Sc2Ru3Al2 in C2/m
functional: DFT-r2SCAN
CIE L*: 78
CIELAB a*: -1
CIELAB b*: 4
chroma C*: 4

CaAu<sub>2</sub>Sn<sub>3</sub> in C2/m
functional: DFT-r2SCAN
CIE L*: 83
CIELAB a*: -1
CIELAB b*: 2
chroma C*: 3

Sc<sub>4</sub>Cu<sub>3</sub>Ag in P4/mmm
functional: DFT-r2SCAN
CIE L*: 68
CIELAB a*: 9
CIELAB b*: 10
chroma C*: 13

Zr<sub>3</sub>Ru in Immm
functional: DFT-r2SCAN
CIE L*: 80
CIELAB a*: 0.00
CIELAB b*: 3
chroma C*: 3

TiCuSi2 in P4/nmm
functional: DFT-r2SCAN
CIE L*: 77
CIELAB a*: 3
CIELAB b*: 2
chroma C*: 4

ZrCrSi in I4/mmm
functional: DFT-r2SCAN
CIE L*: 75
CIELAB a*: 3
CIELAB b*: 3
chroma C*: 4

Mo<sub>9</sub>NiSi<sub>6</sub> in I-42m
functional: DFT-r2SCAN
CIE L*: 80
CIELAB a*: 2
CIELAB b*: 5
chroma C*: 5

YNiRu<sub>2</sub>B in P4/mmm
functional: DFT-r2SCAN
CIE L*: 78
CIELAB a*: -1
CIELAB b*: 2
chroma C*: 3

Sr2PdPt3Si4 in P-4m2
functional: DFT-r2SCAN
CIE L*: 83
CIELAB a*: -5
CIELAB b*: 17
chroma C*: 18

Ta2Cr3Cu in P63/mmc
functional: DFT-r2SCAN
CIE L*: 82
CIELAB a*: 0.00
CIELAB b*: 3
chroma C*: 3

Sr2Pt in Pnnm
functional: DFT-r2SCAN
CIE L*: 76
CIELAB a*: 2
CIELAB b*: 18
chroma C*: 18

Ag2SbAsSe4 in Imma
functional: DFT-r2SCAN
CIE L*: 83
CIELAB a*: 2
CIELAB b*: -4
chroma C*: 4

MnFeAl in P4/nmm
functional: DFT-r2SCAN
CIE L*: 79
CIELAB a*: 2
CIELAB b*: 5
chroma C*: 5

Zr<sub>4</sub>GaPN<sub>2</sub> in P-6m2
functional: DFT-r2SCAN
CIE L*: 78
CIELAB a*: 1
CIELAB b*: -2
chroma C*: 2

Hf<sub>3</sub>CuZn<sub>2</sub> in P4/mmm
functional: DFT-r2SCAN
CIE L*: 78
CIELAB a*: -1
CIELAB b*: 2
chroma C*: 2

BaCa<sub>2</sub>Au<sub>2</sub> in Cmc2<sub>1</sub>
functional: DFT-r2SCAN
CIE L*: 87
CIELAB a*: -4
CIELAB b*: 12
chroma C*: 13

PdCu<sub>3</sub>Au<sub>7</sub> in P3m1
functional: DFT-r2SCAN
CIE L*: 82
CIELAB a*: 2
CIELAB b*: 5
chroma C*: 5

LiCa2Pt4Ge3 in P-4m2
functional: DFT-r2SCAN
CIE L*: 77
CIELAB a*: -1
CIELAB b*: 9
chroma C*: 9

LaAu9Sn2 in R-3m
functional: DFT-r2SCAN
CIE L*: 81
CIELAB a*: 0.00
CIELAB b*: 2
chroma C*: 2

Fe<sub>3</sub>Al in Pm-3n
functional: DFT-r2SCAN
CIE L*: 83
CIELAB a*: -3
CIELAB b*: 5
chroma C*: 5

W<sub>4</sub>Pt<sub>5</sub>Cu in P4/mmm
functional: DFT-r2SCAN
CIE L*: 81
CIELAB a*: 1
CIELAB b*: -1
chroma C*: 2

ZrVMn<sub>4</sub> in R3m
functional: DFT-r2SCAN
CIE L*: 80
CIELAB a*: 0.00
CIELAB b*: 4
chroma C*: 4

BaNiAl9 in P63/mmc
functional: DFT-r2SCAN
CIE L*: 86
CIELAB a*: -1
CIELAB b*: -2
chroma C*: 2

V<sub>4</sub>C<sub>3</sub>As in P6<sub>3</sub>/mmc
functional: DFT-r2SCAN
CIE L*: 79
CIELAB a*: 3
CIELAB b*: 7
chroma C*: 8